DFT results

According to HSE06, a Cu atom occupying a Ni lattice site (12-fold site) in ZrNi$_{12}$ (space group C2/m) (1-in-24 replacement) (remark: doubtful: it includes the strain energy of another functional's geometry) has a substitution energy of 0.40 eV.
According to LDA, a Br atom occupying a S lattice site in Ag$_{2}$HgSnS$_{2}$Se$_{2}$ (space group C2) (1-in-8 replacement) has a calculated gap between filled and empty levels of 0.000 eV.
At the SCAN+rVV10 level, a neutral Ga vacancy defect (site 3 of 8) in Ga$_{8}$PAs$_{6}$Sb (space group Pm) (32 atoms per supercell, pure elements as reference) (remark: doubtful: it includes the strain energy of another functional's geometry) shows a formation energy of 3.22 eV.
At the TM level, SrPt$_{2}$InSb(010) surface (space group P2$_{1}$/m) (film 4.5 angstroms in thickness) shows a work function of 3.18 eV.